According to r2SCAN, B8 Cu1 Ho2 O16 in Pbam has a formation energy of -2.7 eV/atom.
According to r2SCAN, In1 Si23 in Pm-3n has a formation energy of 0.1 eV/atom.